According to ωB97X-D3(BJ), the gas-phase silylation Ir(acac)(cod) + Si2H6 → Ir(SiH3)(cod) + SiH3OC(CH3)(CHC(CH3)(O)) (acac: acetylacetonate, cod: 1,5-cyclooctadiene) has a S(TS) − ΣS(isolated starting reactants) at 298 K and 1 bar for step 1 of 2 on the singlet path of -180.4 J/(mol K) and a zero-point energy contribution to the transition-state enthalpy relative to the separated reactants (singlet pathway, step 1 of 2) of 8.0 kJ mol⁻¹.
According to HSE06 hybrid DFT, Sn on Ga's site with added H near the interface of amorphous SiO2 on amorphous InGaZnO4 (model 2) (3.9 Å into the amorphous InGaZnO4 from interface 1) (remark: one site in one model; not checked against measurements) has a H binding energy with E_F at the valence band edge of a-InGaZnO4 (free-atom reference, positive = bound) of 5.38 eV, a dissociation energy for release of a free H atom, E_F at midgap of a-InGaZnO4 of 4.07 eV and a binding energy of H relative to a free H atom (positive if bound), Fermi level at the CBM of amorphous InGaZnO4 of 2.76 eV.
At the ωB97M-V//ωB97X-D3(BJ) level, the gas-phase addition MoO2F2 + Si2H6 → MoO(SiH3O)(SiH3)F2 shows an Eckart tunneling correction factor for the highest transition state at 100 °C of 1, an Eckart tunneling correction factor for the highest transition state at 200 °C of 1, an Eckart tunneling correction factor for the highest transition state at 300 °C of 1 and an Eckart tunneling correction factor for the highest transition state at 400 °C of 1.
At the r²SCAN+rVV10 level, dried amorphous SiO2 with strained, exposed Si sites, 1.4 free OH/nm² and adsorbed WF6 (molecular adsorbate, areal density 0.69 nm⁻²) (remark: one small patch, and a learned potential made the glass; the surface is metastable, as it has a lower form; at best metastable, as a reacted form is lower in r2SCAN+rVV10) shows a Bader net charge on the adsorbed molecule or its fragments of -0.04 e and an adsorption-induced vacuum level shift of 0.01 eV.
According to optB88-vdW//r²SCAN+rVV10, the reaction phenol → OPh* + H* (by O-H scission) on clean (111) facet of Cu (0.88 nm² surface unit cell) (remark: not checked against measurements) has a reaction energy from the separated reactants to the adsorbed products of -0.45 eV.
At the rev-vdW-DF2//r²SCAN+rVV10 level, the reaction SiH4(g) + Cl* → SiH3* + HCl(g) (exchange with a surface group; the two bonds swap partners) at a surface Ge atom next to Ge on Cl-covered Si(001)-2×1 (surface cell area 2.36 nm²) (remark: not checked against measurements; includes a rearrangement after desorption; other bonds change too) shows a product desorption energy of -0.15 eV.
According to transition-state theory on rev-vdW-DF2//r²SCAN+rVV10, (1-ethyl-1,4-cyclohexadiene)(ethylbenzene)ruthenium adsorbed on β-Si3N4(0001) with 6.0 OH and 6.0 NH per nm² (1.50 nm² cell, gas at 10 Pa) (remark: not checked against measurements; the slab has a lower form) has a log10(equilibrium coverage) of the molecularly adsorbed species at 250 °C, as a fraction of sites and with reactions neglected of -8.2.
At the r2SCAN meta-GGA level, the asymmetric 101° grain boundary (-1 -2 0)/(0 2 1) in C49 ZrSi2 (remark: not checked against measurements) shows a grain boundary energy of 0.87 J m⁻².
According to CCSD(T)//PBE0-D3(BJ), the gas-phase reaction Ge(NMe2)4 + NH3 → Ge(NH2)(NMe2)3 + HNMe2 (remark: not checked against measurements) has a reaction enthalpy at 298 K of 6.1 kJ mol⁻¹.
According to r²SCAN with HSE06 band edges, P replacing O in ZrO2 (zirconia) (Pca2_1, No. 29) (4a Wyckoff site, 3 Zr + 1 O neighbours at a mean 2.23 Å, growth conditions most favourable to the defect, Δμ_P = -0.14 eV, Δμ_O = -4.1 eV) (remark: an unsure finite-size correction; not checked against measurements) has a formation energy (charge +5, Fermi level at VBM) of -9.67 eV.
According to CCSD(T)//ωB97X-D3(BJ), gaseous MoCl4(NH2) (name: amidotetrachloromolybdenum) (remark: not checked against measurements) has an ionization energy (adiabatic) of 8.90 eV, an electron affinity at the fixed neutral geometry of 3.43 eV, an electron affinity (adiabatic) of 3.77 eV and a first VDE of the corresponding monoanion of 3.91 eV.
According to r2SCAN meta-GGA, an O atom (bonded to 2 In and 1 Zn; 2.17 Å from the defect) at an O vacancy (charge +2; the missing O was bonded to 3 In and 1 Ga; nearest metals In at 2.0 Å, Ga at 2.2 Å, In at 2.4 Å, In at 2.8 Å and Zn at 3.5 Å) in low-density a-InGaZnO4 model with ρ = 4.75 g·cm⁻³ (remark: not checked against measurements; a learned potential made the glass; without the cell's charged background, about 0.2 eV higher per unit of positive charge; with the core hole its sign may differ) has a ΔE_B(O 1s, initial state) with respect to the pristine-film O average of -0.27 eV and a defect-induced initial-state shift in the O 1s binding energy of the same atom of 0.07 eV.